Simulation summary

Task: estimate the ωB97M-V//ωB97X-D3(BJ) result for the gas-phase dissociation InF3(NHMe2)⁻ → InF2(NHMe2)⁻ + F (remark: not checked against measurements).
Answer: E_diss at 0 K 3.64 eV

Task: estimate the r²SCAN + T-matrix and Boltzmann transport result for an Al-for-Si substitution (Al_Si) in 4H-SiC (4H polytype, hexagonal (h) Si site, charge -1, no free-carrier scattering, 1e20 defects/cm³, averaged over directions) (remark: this method missed its lab check on dopants that give free carriers).
Answer: lattice thermal conductivity κ_L at 300 K in the mass-only approximation for defect scattering 428 W m-1 K-1

Task: estimate the r²SCAN+rVV10 result for the band of the C-H stretch of CH bonded to two C (the lower in wavenumber of 2 such; 2 modes per cell) at the reacting site after the step O-H* + Hf(MeCp)2Me(OMe) → O-Hf(MeCp)2(OMe)* + CH4 on hydroxylated alpha-Al2O3 (0001) carrying 15.3 × 10¹⁴ bridging OH/cm² (1.4 nm² cell) (remark: the product may have lower forms).
Answer: d_avg of the bonds involved in the stretching mode 1.084 angstrom and axial component of the bond's Cartesian interatomic force constant 32.3 eV/Å²

Task: estimate the ωB97X-D3(BJ) result for gaseous TaBr4⁻ (triplet, anion of: tantalum tetrabromide).
Answer: Ta–Br distance (center to ligand) 2.507 angstrom, smallest Br–Ta–Br bond angle 109 degrees and widest angle at tantalum between two Ta–Br bonds 110 degrees

Q: What does DD-PBE0 give for O interstitial in amorphous In-Ga-Zn-O (In:Ga:Zn = 5:1:3) (at a site where it rests at charge 0 as a peroxide ion, with O bonded to Zn at 2.02 Å, Zn at 2.03 Å, In at 2.40 Å, and O bonded to In at 2.13 Å, In at 2.14 Å, Fermi level at the conduction band minimum, against ½O2) (remark: a learned potential made the glass; not checked against measurements, and a related check on crystals missed; one site in one model; includes a lasting rearrangement of the glass)?
A: The E_f (q = -2) is -1.21 eV.

Task: estimate the scalar-relativistic r²SCAN result for the isolated neutral Sr–Hf diatomic system (lowest electronic state found, relative to the separate atoms) (remark: not checked against measurements; lacks spin-orbit coupling, which matters here).
Answer: energy relative to the separated atoms at R = 1.1 Å 143.7 eV, energy relative to the separated atoms at R = 1.2 Å 94.78 eV, energy relative to the separated atoms at R = 1.3 Å 62.89 eV, energy relative to the separated atoms at R = 1.4 Å 42.04 eV, energy relative to the separated atoms at R = 1.5 Å 28.25 eV and energy relative to the separated atoms at R = 1.6 Å 19.01 eV

Task: estimate the a collision-limit estimate on r²SCAN-D4//PBE0-D3(BJ) result for the gas-phase reaction Ca(OtBu)2 → Ca(OtBu) + OtBu (remark: not checked against measurements).
Answer: log10(k∞,max/s⁻¹) at 200 °C -24.6, log10(k∞,max/s⁻¹) at 300 °C -17.1 and log10(k∞,max/s⁻¹) at 400 °C -11.8

Task: estimate the r²SCAN+rVV10 result for the reaction Rh* + 2 HCl(g) + CO(g) → RhCl2(CO)(g) + H2(g) at the added Rh atom (originally bonded to 3 Rh) on Rh(111) with an adatom (1.55 nm² cell) (remark: not checked against measurements; r2SCAN+rVV10's magnetism here may be an artefact).
Answer: overall ΔE per removed atom -0.78 eV